formula & space group & system & method & remark & result \\
\hline
•N≡Ga2Al dangling bond with an added F, near the interface of Si$_{3}$N$_{4}$ on polar-face Al$_{0.25}$Ga$_{0.75}$N & - & d = 1.1 Å into Al$_{0.25}$Ga$_{0.75}$N, interface 2: N-polar Al$_{0.25}$Ga$_{0.75}$N(000$\bar{1}$)/Si$_{3}$N$_{4}$ & DFT-r2SCAN & one site in one model; the site was built around H, so may be tight; a lower structure may be missing; not checked against measurements & fluorine binding energy (positive when bound, relative to the free atom) for a charge-conserving reaction at q = 0 2.55 eV \\
zinc-blende CdTe & F-43m & interstitial Te, net spin 1 μB at charge +1 and 0 μB at charge 0 & HISS & such values missed their lab check & FWHM at 0 K of the luminescence from electron capture by a centre of charge +1 0.08 eV \\